Simulation summary

Pd(001) on LiCl(001) (rock salt structure)
functional: r²SCAN+rVV10
interface distance d_int: 2.59 Å